Simulation summary

Crystal & Symmetry & Case & Method & Lattice thermal conductivity κL in the c direction at 300 K from the phonon BTE with the r2SCAN functional [W m⁻¹ K⁻¹] \\
\hline
ZnGa2GeN4 & Pmn2_1 & temperature: 300 & r²SCAN & 98.01 \\
MgHgSeS & P3m1 & temperature: 300 & r²SCAN & 1.00 \\
Mg2CdSe3 & Cmc2_1 & temperature: 300 & r²SCAN+rVV10 & 5.89 \\
rock-salt BaTe & Fm-3m & temperature: 300 & r²SCAN & 8.32 \\